Simulation summary

optB88-vdW gives a (11-20) slab of La2BiTe (space group R-3m, No. 166) (9.2 Å film) (remark: doubtful: it includes the strain energy of another functional's geometry) a γ_surf of 0.91 J/m².

r²SCAN+rVV10 gives the (111) surface of L12 TiAl3 (space group Pm-3m) (4.6 Å film) (remark: doubtful: it includes the strain energy of another functional's geometry) a γ_surf of 1.53 J/m².

PET-OMat-S (machine-learned potential) gives the (10-10) surface of La6RhSn2 (space group P-62m) (14.7 Å film) a γ_surf of 0.68 J/m².

MACE-MPA-0 (machine-learned potential) predicts that a (10-11) slab of Pd2NiSn4 (space group R-3m, No. 166) (7.2 Å film) has a γ_surf of 0.66 J/m².

PBEsol+SOC predicts that the (001) surface of CoNi4 (space group I4/m) (3.5 Å film) (remark: doubtful: it includes the strain energy of another functional's geometry) has a γ_surf of 2.64 J/m².

r2SCAN meta-GGA predicts that a (10-10) slab of AuBi2Sb (space group R-3m, No. 166) (3.7 Å film) has a γ_surf of 0.36 J/m².

DFT (PBEsol) predicts that a (0 1 0) slab of Ba4AuAg2 (space group C2/m, No. 12) (12.0 Å film) has a γ_surf of 0.51 J/m².

r2SCAN meta-GGA predicts that a (1 1 0) slab of Gd2Ge2O7 (space group C2/m, No. 12) (11.1 Å film) (remark: doubtful: it includes the strain energy of another functional's geometry) has a γ_surf of 0.95 J/m².

PET-OMat-S (machine-learned potential) gives a (11-20) slab of KZnSb (space group P63/mmc, No. 194) (6.7 Å film) a γ_surf of 0.34 J/m².

MACE-MPA-0 (machine-learned potential) gives a (1 0 1) slab of Fe6Co2N (space group I4/mmm, No. 139) (8.2 Å film) a γ_surf of 2.46 J/m².

DFT (PBEsol) predicts that a (1 1 0) slab of ScCr2Te4 (space group C2/m, No. 12) (11.3 Å film) has a γ_surf of 0.69 J/m².

r2SCAN meta-GGA predicts that a (0 1 0) slab of CuGa2AsSe2 (space group Cmc21, No. 36) (10.3 Å film) has a γ_surf of 0.34 J/m².

r2SCAN meta-GGA gives a (1 0 0) slab of Ag2SnTe3 (space group Cmc21, No. 36) (20.2 Å film) a γ_surf of 0.16 J/m².

rVV10 predicts that a (1 0 0) slab of Ta4W (space group I4/m, No. 87) (3.6 Å film) (remark: doubtful: it includes the strain energy of another functional's geometry) has a γ_surf of 2.96 J/m².

PET-OMat-S (machine-learned potential) gives a (1 0 1) slab of MgZr5Zn4 (space group P4/mmm, No. 123) (13.0 Å film) a γ_surf of 1.43 J/m².

PBEsol+SOC predicts that the (10-10) surface of Cs2LiCrBr6 (space group P-3m1) (6.4 Å film) (remark: doubtful: it includes the strain energy of another functional's geometry) has a γ_surf of 0.11 J/m².

HSEsol gives a (1 1 0) slab of TiTa2NbC4 (space group P4mm, No. 99) (8.8 Å film) (remark: doubtful: it includes the strain energy of another functional's geometry) a γ_surf of 1.84 J/m².

DFT-LDA predicts that a (1 0 0) slab of AgIn (space group P21/m, No. 11) (9.7 Å film) (remark: doubtful: it includes the strain energy of another functional's geometry) has a γ_surf of 0.78 J/m².

DFT (PBEsol) gives a (1 0 0) slab of Au6Ag2Zn3 (space group C2/m, No. 12) (13.9 Å film) a γ_surf of 1.20 J/m².

MACE-MPA-0 (machine-learned potential) gives a (0 1 0) slab of LiSrAs (space group Pnma, No. 62) (4.5 Å film) a γ_surf of 0.67 J/m².

r2SCAN meta-GGA predicts that a (1 0 0) slab of CaCu2P2 (space group P4/nmm, No. 129) (6.0 Å film) has a γ_surf of 0.90 J/m².

DFT-LDA predicts that a (0001) slab of Au2Bi3 (space group P63/mmc, No. 194) (13.3 Å film) (remark: doubtful: it includes the strain energy of another functional's geometry) has a γ_surf of 0.79 J/m².

r2SCAN meta-GGA predicts that a (0 1 0) slab of Co6Ga5Ge (space group Cmmm, No. 65) (12.1 Å film) (remark: doubtful) has a γ_surf of 1.51 J/m².

SevenNet-0 (machine-learned potential) predicts that a (0001) slab of Fe4CoAl2 (space group R-3m, No. 166) (5.8 Å film) has a γ_surf of 2.83 J/m².

WC predicts that a (10-10) slab of CoPt5 (space group P-62m, No. 189) (16.4 Å film) (remark: doubtful: it includes the strain energy of another functional's geometry) has a γ_surf of 2.41 J/m².

r²SCAN+SOC predicts that a (0 0 1) slab of Ag3Sn4 (space group C2/m, No. 12) (5.5 Å film) (remark: doubtful: it includes the strain energy of another functional's geometry) has a γ_surf of 0.54 J/m².

r2SCAN meta-GGA gives a (11-20) slab of CsBiSTe (space group R3m, No. 160) (6.5 Å film) a γ_surf of 0.28 J/m².

HSE06 hybrid DFT gives a (1 1 0) slab of MnPtCuAl (space group F-43m, No. 216) (10.6 Å film) (remark: doubtful: it includes the strain energy of another functional's geometry) a γ_surf of 1.33 J/m².

r2SCAN meta-GGA gives a (1 0 0) slab of TaRh (space group Pmma, No. 51) (6.8 Å film) a γ_surf of 2.54 J/m².

HSE06 hybrid DFT gives a (1 0 0) slab of RbAgI2 (space group I-4m2, No. 119) (9.0 Å film) a γ_surf of 0.11 J/m².

DFT-LDA predicts that a (1 1 0) slab of InGaSb2 (space group Pmc21, No. 26) (11.6 Å film) (remark: doubtful: it includes the strain energy of another functional's geometry) has a γ_surf of 0.51 J/m².

r²SCAN+SOC predicts that a (1 0 0) slab of HfTi2Al2 (space group P4/mbm, No. 127) (3.7 Å film) (remark: doubtful: it includes the strain energy of another functional's geometry) has a γ_surf of 2.13 J/m².